DFT-PBEsol run on ordered Zr0.5Ti0.5O2 (I-4m2, No. 119) (remark: doubtful: the cell and its end members may not have kept one structure) finished: ΔH_mix relative to TiO2 (I41/amd) and ZrO2 (I41/amd) = 29.39 meV atom⁻¹